Simulation summary

PET-OMat-S (machine-learned potential) predicts that Mn_Co^{0} (12-fold site) in Co21Mn2B6 in Fm-3m (29-site supercell, all Δμ = 0 relative to the elemental phases) has a formation enthalpy of -0.1 eV.
r2SCAN gives Vac_Mo^{0} (site 2 of 2) in MoSiC2 in P3m1 (32-site supercell, all Δμ = 0 relative to the elemental phases) a formation enthalpy of 3.4 eV.
r2SCAN predicts that a neutral P interstitial in marcasite-type RuP2 in Pnnm (24-atom cell, Ru-rich) has a formation enthalpy of 6.2 eV.
PBEsol predicts that Li_i^{0} in Ga4C in R-3m (supercell size: 30 atoms, chemical potential limit: Ga-rich) (remark: doubtful: it includes the strain energy of another functional's geometry) has a formation enthalpy of -1.2 eV.
PBEsol predicts that a neutral Ru-on-P antisite (next to 6 Ru and 3 Zr) in ZrRuP in P31m (27-atom cell, from the pure elements) has a formation enthalpy of 2.4 eV.
PBE+D3 gives Vac_Te^{0} (site 2 of 2) in Mg6SeSTe4 in C2/m (36-site supercell, all Δμ = 0 relative to the elemental phases) (remark: doubtful: it includes the strain energy of another functional's geometry) a formation enthalpy of 3.0 eV.
PET-OMat-S (machine-learned potential) gives a neutral Sb-on-P antisite in Al4PAsSb2 in P1 (32-atom cell, from the pure elements) a formation enthalpy of 0.7 eV.
PBE predicts that Vac_H^{0} in beta-AlH3 (supercell size: 64 atoms, chemical potential limit: Al-rich) has a formation enthalpy of 1.3 eV.
r2SCAN predicts that a neutral Si vacancy in Si4Sn3Ge in P-43m (32-atom cell, from the pure elements) has a formation enthalpy of 2.0 eV.
PBE predicts that a neutral As vacancy (site 1 of 4) in Ga3PAs2 in P3m1 (36-atom cell, from the pure elements) has a formation enthalpy of 2.9 eV.
LDA predicts that a neutral Al-on-In antisite in In2AlN3 in Imm2 (30-atom cell, from the pure elements) (remark: doubtful: it includes the strain energy of another functional's geometry) has a formation enthalpy of -2.7 eV.
optB86b-vdW gives Ge_Si^{0} (site 2 of 2) in Si3GeO8 in C2 (24-site supercell, all Δμ = 0 relative to the elemental phases) (remark: doubtful: it includes the strain energy of another functional's geometry) a formation enthalpy of 3.7 eV.
MACE-MPA-0 (machine-learned potential) predicts that Si_Ti^{0} in TiSiC2 in R3m (28-site supercell, all Δμ = 0 relative to the elemental phases) has a formation enthalpy of -0.1 eV.
PBE+D4 predicts that Vac_S^{0} (site 1 of 2) in Cd2STe in R3m (32-site supercell, all Δμ = 0 relative to the elemental phases) (remark: doubtful: it includes the strain energy of another functional's geometry) has a formation enthalpy of 2.6 eV.
optB86b-vdW gives Vac_Si^{0} (site 2 of 2) in MoSi2C3 in P3m1 (24-site supercell, all Δμ = 0 relative to the elemental phases) (remark: doubtful: it includes the strain energy of another functional's geometry) a formation enthalpy of 4.9 eV.
SevenNet-0 (machine-learned potential) predicts that a neutral Si interstitial in fluorite-type CoSi2 in Fm-3m (24-atom cell, Si-rich) has a formation enthalpy of 1.8 eV.